- Nb2TaSc3C6 (C2/m): DFT (r2SCAN) distance between the nearest tantalum and carbon atoms 2.22 angstrom, distance between the nearest niobium and carbon atoms 2.23 angstrom, distance between the nearest scandium and carbon atoms 2.32 angstrom
- YBe3P3 (R-3): DFT (r2SCAN) distance between the nearest beryllium and phosphorus atoms 2.21 angstrom, distance between the nearest yttrium and phosphorus atoms 2.79 angstrom
- Bi2CeK3Se6 (C2/m): r²SCAN+rVV10 distance between the nearest bismuth and selenium atoms 2.96 angstrom, distance between the nearest cerium and selenium atoms 2.99 angstrom, distance between the nearest potassium and selenium atoms 3.27 angstrom
- Hf2CoZn (P4/mmm): DFT (r2SCAN) distance between the nearest hafnium and cobalt atoms 2.80 angstrom, distance between the nearest hafnium and zinc atoms 2.80 angstrom
- NiSr (P63/mmc): r²SCAN+rVV10 minimum Ni–Ni interatomic distance 2.34 angstrom, distance between the nearest strontium and nickel atoms 3.08 angstrom
- Tm-123 (Cu3TmBa2O7): DFT (r2SCAN) distance between the nearest copper and oxygen atoms 1.85 angstrom, distance between the nearest thulium and oxygen atoms 2.35 angstrom, distance between the nearest barium and oxygen atoms 2.72 angstrom
- AlFr4SbCl12 (P4/mmm): r²SCAN+rVV10 distance between the nearest aluminum and chlorine atoms 2.35 angstrom, distance between the nearest antimony and chlorine atoms 2.40 angstrom, distance between the nearest francium and chlorine atoms 3.52 angstrom
- YTaO4 (Cmc21): DFT (r2SCAN) distance between the nearest tantalum and oxygen atoms 1.87 angstrom, distance between the nearest yttrium and oxygen atoms 2.22 angstrom
- AlIrVTi (F-43m): DFT (r2SCAN) distance between the nearest titanium and iridium atoms 2.66 angstrom, distance between the nearest titanium and vanadium atoms 2.66 angstrom, distance between the nearest vanadium and aluminum atoms 2.66 angstrom
- Cu4GeS4 (P21/c): DFT (r2SCAN) distance between the nearest copper and sulfur atoms 2.21 angstrom, distance between the nearest germanium and sulfur atoms 2.24 angstrom
- IrNi5Zr2 (Pbam): DFT (r2SCAN) distance between the nearest zirconium and nickel atoms 2.62 angstrom, minimum Ni–Ni interatomic distance 2.64 angstrom, distance between the nearest nickel and iridium atoms 2.66 angstrom
- Al2Au4MnMg (R-3m): DFT (r2SCAN) distance between the nearest gold and aluminum atoms 2.74 angstrom, distance between the nearest manganese and gold atoms 2.76 angstrom, distance between the nearest magnesium and gold atoms 2.78 angstrom